Calculated properties

bismuth antimonide Bi5Sb7, slab model of the (010) surface, about 13 Å thick ({11-20} on the underlying hexagonal axes) by HISS => calculated minimum direct energy gap 0.624 eV
hafnium zirconium platinum selenide HfZrPtSe6 [P3m1], substitutional P impurity at the Se site (P_Se) (site 6 of 6), 1 in 24 by r2SCAN+rVV10 => energy of substitution 0.9 eV
Al3As2Sb [Pmn21], Si substituting for Al (next to 4 As), 1 in 12 by DFT (r2SCAN) => unit-cell parameter a 4.169 Å, b-axis length 12.40 Å, unit-cell edge length c 5.767 Å, avg. dopant–NN distance (4 neighbors) 2.458 Å, ΔV/V (per-atom volumes) -0.308 %
Ti-V-Ga compound Ti4VGa3 [I4/mmm] by r2SCAN-L => calculated energy gap between occupied and unoccupied states 0.000 eV
tantalum tungsten molybdenum sulfide TaWMo3S10 [Cm], nanosheet, 1 layer by DFT (r2SCAN) => near-Fermi-level density of states (DOS, window half-width ≈ 0.2 eV) 0.229 states/eV per atom
Ru-Al compound RuAl12 [Im-3], neutral C in an interstitial position (C_i), 26-atom cell by HISS => near-Fermi-level density of states (DOS, window half-width ≈ 0.4 eV) 0.247 states/eV per atom
Ta-Nb-Mo compound Ta4Nb4Mo [I4/mmm], (110) slab, 13.8 Å film by PET-OMAD-S (machine-learned potential) => E_surf 2.2 J m-2
rubidium palladium hydride Rb2PdH4 [P42/mnm], (100) slab, 8.7 Å film by AM05 => electron affinity 0.9 eV